Calculated properties

CoTa4Si (space group I422, no. 97), [110] axis strained uniaxially by +0.8% by r2SCAN (remark: without LO-TO splitting) => highest Γ-point phonon frequency 431 cm^-1
MgCaBa (space group P4/nmm, no. 129) by PBEsol => calculated band gap 0.00 eV
Al3Ni2IrY3 (space group P-62m, no. 189) by PBEsol => electronic density of states near the Fermi level (within about 0.2 eV) 0.768 states/eV per atom, G_VRH 34.02 GPa, Young's modulus (Voigt–Reuss–Hill average) 92.29 GPa, C11 142.0 GPa, C12 75.53 GPa, C13 98.74 GPa
InAl3N4 (space group P3m1) by HSE03 => calculated lowest direct bandgap 2.353 eV